r²SCAN gives a V$_{W}$-H$_{i}$ pair in 2H-WSe$_2$ (2H polytype, at the measured lattice, charge -2, Cs but nearly C2v symmetry) a mean H–W distance (defect H to 2 W neighbours) of 1.869 Å and a total spin moment m$_{spin}$ of 1 Bohr magnetons.